| formula | case | theory | remark | intrinsic coercive field for forward switching, from the steepest slope of the energy path [MV/cm] | backward-switching intrinsic E<sub>c</sub>, from the steepest gradient of the energy–polarization path [MV/cm] |
|---|---|---|---|---|---|
| polar orthorhombic (Pca21) Hf<sub>0.5</sub>Zr<sub>0.5</sub>O<sub>2</sub> | (111) film at +3% biaxial strain, one quasi-random Hf16Zr16O64 cell, uniform polarization reversal with the polar and spacer layers swapping roles | r2SCAN | the same calculation in r2SCAN+rVV10 missed its lab check; another path to the same state is lower; real films switch at far lower fields | 8.5 | 8.3 |
| HfO<sub>2</sub> (Pca2₁) doped with Ce at 6.25% of the cation sublattice | (111) film at +3% biaxial strain, one quasi-random Hf30Ce2O64 cell, uniform polarization reversal with the polar and spacer layers swapping roles | r2SCAN | the same calculation in r2SCAN+rVV10 missed its lab check; real films switch at far lower fields | 9.6 | 9.9 |
| wurtzite AlN with B on 12.5% of the cation sites and Y on 12.5% of the cation sites | stress-free, one quasi-random Al36B6Y6N48 cell, uniform polarization reversal through the layered hexagonal structure | LDA | the same calculation in r2SCAN+rVV10 missed its lab check; real films switch at far lower fields | 50.7 | 42.7 |
| polar orthorhombic (Pca21) ZrO2 with Ga on 6.25% of the cation sites and Ta on 6.25% of the cation sites | stress-free, one quasi-random Zr28Ga2Ta2O64 cell, uniform polarization reversal with oxygen crossing the cation planes, through Pbcm | LDA | the same calculation in r2SCAN+rVV10 missed its lab check; real films switch at far lower fields | 13.5 | 12.1 |